Computed values

Compound & Space group & Method & Birefringence Δn & Refraction index & measured \\
\hline
Ba3HBr5 & Amm2 & r2SCAN, of the electrons alone, at long wavelengths & 0.028 & 1.900 & - \\
BeCdSi2As4 & I-4 & r2SCAN, of the electrons alone, at long wavelengths & 0.052 & 3.270 & - \\
potassium germanium iodide & Pna2$_{1}$, No. 33 & r2SCAN, of the electrons alone, at long wavelengths & 0.068 & 2.300 & - \\
K10Na9Cl19 & C2/m & r2SCAN, of the electrons alone, at long wavelengths & 0.003 & 1.532 & - \\
trisodium phosphate & Pnma, No. 62 & r2SCAN, of the electrons alone, at long wavelengths & 0.004 & 1.470 & Na3PO4 (P-421c): refractive index 1.499 (at 589 nm, middle principal value) \\
LiI3·2H2O & P1 & r2SCAN, of the electrons alone & 0.897 & 2.053 & - \\
NaSrP & P-62m, No. 189 & r2SCAN, of the electrons alone, at long wavelengths & 0.009 & 2.590 & - \\
CsSbB$_{6}$O$_{12}$ & R3, No. 146 & r2SCAN, of the electrons alone, at long wavelengths & 0.150 & 1.560 & - \\
BiSeCl & Pnma & r2SCAN, of the electrons alone, at long wavelengths & 0.733 & 2.929 & - \\
NaTl$_{2}$BiF$_{6}$ & Fm-3m, No. 225 & HSE06, of the electrons alone, at long wavelengths & 0.000 & 1.650 & - \\
TlBSe$_{3}$ & Cc, No. 9 & r2SCAN, of the electrons alone, at long wavelengths & 0.358 & 2.784 & - \\
TaNCl$_{2}$ & Imm2, No. 44 & r2SCAN, of the electrons alone, at long wavelengths & 1.096 & 2.526 & - \\
K2PtTe2 & Immm & r2SCAN, of the electrons alone, at long wavelengths & 1.144 & 2.541 & - \\
ordered K$_{0.5}$Na$_{0.5}$Te & P6$_{3}$/mmc, No. 194 & r2SCAN, of the electrons alone, at long wavelengths & 0.455 & 2.177 & - \\
ordered In$_{0.5}$Ga$_{0.5}$S & Cm, No. 8 & r2SCAN, of the electrons alone & 0.332 & 2.587 & - \\
NaGaTe2 & I4/mcm & r2SCAN, of the electrons alone, at long wavelengths & 0.480 & 2.891 & - \\
BaH$_{2}$S$_{2}$ & Cmc2$_{1}$, No. 36 & r2SCAN, of the electrons alone, at long wavelengths & 0.055 & 1.889 & - \\
BaPb$_{2}$P$_{2}$ & P-3m1, No. 164 & r2SCAN, of the electrons alone, at long wavelengths & 0.311 & 3.486 & - \\
LiAuSe & Cmcm, No. 63 & HSE06, of the electrons alone, at long wavelengths & 0.706 & 2.350 & - \\
Bi(BF$_{4}$)F$_{2}$ & Cm, No. 8 & r2SCAN, of the electrons alone, at long wavelengths & 0.091 & 1.556 & - \\
Tl$_{2}$ZnTe$_{2}$ & Ibam, No. 72 & r2SCAN, of the electrons alone, at long wavelengths & 0.022 & 3.270 & - \\
Cs3Au3Sb2 & R-3m & r2SCAN, of the electrons alone, at long wavelengths & 0.245 & 2.701 & - \\
Bi$_{4}$Re$_{2}$O$_{13}$ & P2$_{1}$, No. 4 & r2SCAN, of the electrons alone, at long wavelengths & 0.055 & 2.083 & - \\
AgSiP & R3m, No. 160 & HSE06, of the electrons alone, at long wavelengths & 0.142 & 3.260 & - \\